Computed values

With DFT-r2SCAN, we obtain for AlInN2 (space group Cmmm) a transverse acoustic velocity vT in polycrystalline form of 3.645 km/s and a θD from elastic constants of 511.3 K. With DD-r²SCANH, we obtain for Y at the Mg position in wurtzite magnesium telluride (1 out of 24) a total spin magnetic moment of the cell of 1 Bohr magnetons. Calculations on the (111) surface of Rh3Ga (space group Pm-3m) (8.8 Å film) with r²SCAN+SOC yield a surface formation energy of 1.60 J/m2. Calculations on a neutral In-on-Al antisite defect (site 2 of 3) in In-Al compound InAl₅ (space group P4/mmm, No. 123) (54 atoms/cell) with r²SCAN+D3(BJ)-ATM (remark: doubtful) yield an electronic DOS in a window of about ±0.4 eV centered on the Fermi energy of 0.362 states/eV per atom.